VFrOF₃ (Pbam, #55) by r2SCAN+U → field gradient Vzz (Fr) 5.25 ×10²¹ V/m², field gradient's asymmetry (Fr) 0.27, field gradient Vzz (V) -4.76 ×10²¹ V/m², field gradient's asymmetry (V) 0.15, quadrupole coupling size (V) 5.99 MHz, highest NQR line (V) 1.28 MHz
V₃SbP₆O₂₄ (P1, #1) by r2SCAN meta-GGA → elastic constant (C11) 132 GPa, elastic constant (C12) 10.5 GPa, elastic constant (C13) 46.8 GPa, elastic constant (C22) 130 GPa, elastic constant (C23) 45.7 GPa, elastic constant (C33) 91.7 GPa